TiSn3S3Se5 (space group Pm) was studied in PET-OMat-S+D3(BJ) (machine-learned potential), where its formation energy equals -0.6 eV atom⁻¹.

Within HSE06, the (010) surface of FrAsH (space group C2/m) (5.7 Å film) is found to have a calculated minimum direct band gap of 1.083 eV.

Ta replacing Te (TaTe) in Fr4TeO5 (space group I4) (1 out of 4) was studied in r²SCAN (remark: doubtful: the cell's symmetry or starting geometry may have kept it from a lower structure), where its highest spin magnetic moment among all atomic sites equals 0.257 Bohr magnetons.

Within r²SCAN-L, a neutral Sb vacancy (VSb) in calcium antimonide CaSb (space group P63/mmc) (Sb-rich case, periodic cell with 32 atoms) (remark: doubtful: it includes the strain energy of another functional's geometry) is found to have a formation energy of 0.7 eV.

Within r²SCAN, a (11-20)-oriented surface of SrCaNF (space group R3m) (slab thickness = 7.2 Å) is found to have a γ_surf of 1.1 J m-2.

Ag replacing Cu (AgCu) (site 2 of 2) in Cu3AsSe4 (space group I-42m) (1 out of 12) was studied in r²SCAN+D3(BJ)+SOC, where its D(E) averaged from about 0.4 eV below to about 0.4 eV above E_F equals 0.346 states/eV per atom.

Within PBEsol, a (11-20)-oriented surface of scandium indium gallium nitride Sc4InGaN2 (space group P-6m2) (slab thickness = 4.8 Å) is found to have a γ_surf of 1.6 J m-2.

Ge replacing Bi (GeBi) (4-fold site) in Ba2Pd4SbBi3 (space group C222) (1 out of 9) was studied in SevenNet-l3i5 (machine-learned potential), where its energy of substitution equals -0.1 eV.

The (010) surface of BaCuSbSe3 (space group P21/m) (8.2 Å film) was studied in HISS, where its calculated bandgap equals 2.1 eV.

Within r²SCAN, the calcium magnesium sulfide CaMgS2 (space group Cmcm) (remark: doubtful) is found to have a m_h* (harmonic average over directions) of 0.559 m₀.

A (11-20)-oriented surface of lanthanum platinum palladium silicide LaPt2PdSi2 (space group P-3m1) (slab thickness = 10.5 Å) was studied in HSEsol, where its workfunction equals 4.3 eV.

HgZnC4N4Se4 (space group P1) was studied in HSE06, where its calculated largest gap near E_F equals 3.552 eV and its calculated energy of the lowest unoccupied state relative to the highest occupied state equals 3.552 eV.

Within HSE06, the rhodium aluminum boride Rh6Al2B (space group Fm-3m) (remark: doubtful: it includes the strain energy of another functional's geometry) is found to have a formation energy of -0.7 eV atom⁻¹.

In experiments on GeO2 (amorphous, vitreous), the shear modulus is 18.1 GPa (298 K), the Young's modulus is 43.3 GPa (298 K) and the Poisson's ratio is 0.197 (298 K). In experiments on GeO2 (rutile, P42/mnm), the longitudinal speed of sound is 8.56 km/s (298 K), the transverse speed of sound is 4.9 km/s (298 K) and the Debye temperature is 773.3 K (293 K, from elastic constants, Hill average of single-crystal elastic constants, ultrasonic pulse). Within rigid-ion Morse (force field), alpha-PbO2-type GeO2 is found to have a polycrystalline shear modulus in the Voigt-Reuss-Hill approximation of 139.2 GPa, an E_Hill of 357.7 GPa, a Voigt-Reuss-Hill Poisson ratio ν_VRH of 0.285, a longitudinal wave speed c_L in a polycrystal of 8.643 km/s, a transverse elastic wave velocity in the polycrystal of 4.741 km/s and an elastic Debye temperature θ_D of 746.9 K.

A neutral Nb vacancy (VNb) in ordered Ta0.6Nb0.4W (space group P2/m) (40-atom cell, μ_i = μ_i(pure element)) was studied in PBEsol, where its formation energy equals 3.8 eV.

Within HSE06, a neutral Al-on-Ge antisite in La2AlGe2 (space group P4/mbm) (30-atom cell) is found to have a D(E) averaged from about 0.4 eV below to about 0.4 eV above E_F of 0.362 states/eV per atom.

Within TM, ZrTa2NbN4 (space group P4mm) is found to have a D(E) averaged from about 0.2 eV below to about 0.2 eV above E_F of 0.416 states/eV per atom.

Within HSE06, Sn substituting for Mg (13-fold site) in Mg6PtGa2 (space group P31m) (1 in 36) is found to have a D(E) averaged from about 0.4 eV below to about 0.4 eV above E_F of 0.312 states/eV per atom.

A neutral In vacancy (VIn) in ZrIn6 intermetallic (space group Fm-3m) (supercell of 28 atoms) was studied in PBEsol, where its D(E) averaged from about 0.4 eV below to about 0.4 eV above E_F equals 0.498 states/eV per atom.

Within HSE06, KLi2SbSe4 (space group I-42m) is found to have a cell length a of 7.028 Å, a lattice constant c of 8.987 Å, a theoretical density of 3.671 g/cm³, a mean distance to the closest neighbouring atom of 2.624 Å and a shortest interatomic distance of 2.479 Å.

A (11-20)-oriented surface of praseodymium aluminum hydride PrAlH6 (space group R-3m) (slab thickness = 6.3 Å) was studied in r²SCAN (remark: doubtful: it includes the strain energy of another functional's geometry), where its γ_surf equals 0.5 J m-2.

A neutral H interstitial (H_i) in TiNb2WAl12 intermetallic (space group Cmm2) (supercell of 48 atoms) was studied in PBEsol, where its D(E) averaged from about 0.4 eV below to about 0.4 eV above E_F equals 0.231 states/eV per atom.

Within PBEsol, BiSb3Se6 (space group P21/m) is found to have a compression modulus of 34 GPa.

Within r²SCAN, neutral Al on the Mg site (AlMg) (14-fold site) in Mg4La5Al intermetallic (space group P4/mmm) (supercell of 40 atoms) (remark: doubtful: the result may have an error that comes from the set-up or the analysis) is found to have an average outward movement of the atoms coordinating the defect site of -0.059 Å.